Simulation summary

When gaseous GeF4(PH3) (name: tetrafluoro(phosphine)germanium) is calculated with G0W0@ωB97X-D3(BJ)//ωB97X-D3(BJ), the ionization energy of occupied level 1, counted from the highest, degenerate levels grouped is 11.8 eV, the ionization energy of occupied level 2, counted from the highest, degenerate levels grouped is 14.5 eV, the ionization energy of occupied level 3, counted from the highest, degenerate levels grouped is 15.1 eV, the ionization energy of occupied level 4, counted from the highest, degenerate levels grouped is 15.3 eV, the ionization energy of occupied level 5, counted from the highest, degenerate levels grouped is 15.5 eV and the ionization energy of occupied level 6, counted from the highest, degenerate levels grouped is 16.0 eV. We ran G0W0@ωB97X-D3(BJ)//ωB97X-D3(BJ) on gaseous SeH(SH) (name: hydrido(sulfanyl)selenium) and found that its ionization energy of occupied level 1, counted from the highest, degenerate levels grouped is 9.6 eV, its ionization energy of occupied level 2, counted from the highest, degenerate levels grouped is 10.0 eV, its ionization energy of occupied level 3, counted from the highest, degenerate levels grouped is 12.2 eV, its ionization energy of occupied level 4, counted from the highest, degenerate levels grouped is 13.8 eV and its ionization energy of occupied level 5, counted from the highest, degenerate levels grouped is 15.0 eV. We ran G0W0@ωB97X-D3(BJ)//ωB97X-D3(BJ) on gaseous La(NMe2)3 (name: tris(dimethylamido)lanthanum) (remark: not checked against measurements) and found that its ionization energy of occupied level 1, counted from the highest, degenerate levels grouped is 7.2 eV, its ionization energy of occupied level 2, counted from the highest, degenerate levels grouped is 7.7 eV, its ionization energy of occupied level 3, counted from the highest, degenerate levels grouped is 9.7 eV, its ionization energy of occupied level 4, counted from the highest, degenerate levels grouped is 10.1 eV, its ionization energy of occupied level 5, counted from the highest, degenerate levels grouped is 12.3 eV and its ionization energy of occupied level 6, counted from the highest, degenerate levels grouped is 12.6 eV. When gaseous TeO2Cl (name: chlorodioxotellurium) is calculated with G0W0@ωB97X-D3(BJ)//ωB97X-D3(BJ) (remark: not checked against measurements), the ionization energy of occupied level 1, counted from the highest, degenerate levels grouped is 10.9 eV, the ionization energy of occupied level 2, counted from the highest, degenerate levels grouped is 11.4 eV, the ionization energy of occupied level 3, counted from the highest, degenerate levels grouped is 12.2 eV, the ionization energy of occupied level 4, counted from the highest, degenerate levels grouped is 12.4 eV, the ionization energy of occupied level 5, counted from the highest, degenerate levels grouped is 12.6 eV and the ionization energy of occupied level 6, counted from the highest, degenerate levels grouped is 12.8 eV.